Simulation summary

## Si(100)-(2×1), with one Cl on each dimer atom, etch step Cl(g) → Cl (on its neighbour Si), with the surface's C-Si (the named bond) parted (the first reaction of Cl• near the C-Si dimer bond of (*Si)2(*SiCl)CCl; C in place of the reacting Si atom), 1.18 nm² cell
r2SCAN+rVV10 results
remark: this method missed its lab check on barriers; another bond may react more easily; its electronic state is in doubt; semilocal DFT tends to lower or remove radicals' barriers; the etchant has already bound at the start; the saddle covers only part of the step; the saddle may be that of another motion
reverse barrier: 2.12 eV